Calculated properties

Calculations on La4Sc2O9 [Cm] with HSE12s (remark: doubtful: the cell and its end members may not have kept one structure) yield an excess enthalpy over a mechanical mixture of C2/m Sc2O3 and C2/m La2O3 of 58.95 meV atom⁻¹.